Crystal, Space group, System, Method, E_strain [meV per atom], Mean in-plane stress (negative in compression) [GPa]
CaS3, Aea2, (001) in-plane biaxial strain of -1.5%, r2SCAN+D3(BJ)-ATM, 2.333, -1.135